Computed values

Y6Mn2Ga in Immm by r²SCAN -> 4d-projected local density of states at the Fermi level per eV per yttrium atom 0.78, 3d-projected local density of states at the Fermi level per eV per manganese atom 0.56, 4s-projected local density of states at the Fermi level per eV per gallium atom 0.017, 4p-projected local density of states at the Fermi level per eV per gallium atom 0.29